First-principles data

Measurements on ZnS (wurtzite, P63mc) at ambient pressure find a thermal conductivity of 27 W/(m K) (in the basal plane). GGA-PBEsol gives 8H-zinc sulphide (space group P6_3mc) (at 12 GPa) (remark: doubtful) a phonon thermal conductivity κph in the plane normal to c at room temperature of 21.31 W/mK.
GGA-PBEsol gives Cd2SeS (space group P-4m2) (3 + 3 superlattice) a phonon thermal conductivity κph in the plane normal to c at room temperature of 7.325 W/mK.
r2SCAN+D3(BJ) predicts that 1T-hafnium disulphide (-4.5% uniaxial strain along [11-20]) (remark: doubtful: two programs disagree under rev-vdW-DF2) has a phonon thermal conductivity κph in the plane normal to c at room temperature of 21.65 W/mK and a lattice thermal conductivity κL along c at room temperature of 2.937 W/mK.
r²SCAN gives Cd2HgSTe2 (space group P3m1) (remark: doubtful) a phonon thermal conductivity κph in the plane normal to c at room temperature of 1.384 W/mK and a lattice thermal conductivity (κxx + κyy + κzz)/3 at room temperature with one isotope per element of 1.298 W/mK.
Measurements on BN (hexagonal (α-BN), P63/mmc) find a thermal conductivity of 2.9 W/(m K) (along c). Measurements on BN (hexagonal, P63/mmc) find a thermal conductivity of 400 W/(m K) (in the basal plane). rev-vdW-DF2 gives r-BN (space group R3m) (remark: doubtful: two programs disagree under rev-vdW-DF2) a phonon thermal conductivity κph in the plane normal to c at room temperature of 358.0 W/mK and a lattice thermal conductivity κL along c at room temperature of 7.516 W/mK.
r²SCAN predicts that Be2Cd4SeTe5 (space group P3m1) (remark: doubtful) has a phonon thermal conductivity κph in the plane normal to c at room temperature of 3.718 W/mK.
r²SCAN gives CdHgSe2 (space group P3m1) (4 + 4 superlattice) a phonon thermal conductivity κph in the plane normal to c at room temperature of 0.976 W/mK.
rVV10 predicts that CuAlSe2 (space group R3m) (remark: doubtful) has a phonon thermal conductivity κph in the plane normal to c at room temperature of 4.351 W/mK and a lattice thermal conductivity κL along c at room temperature of 1.899 W/mK.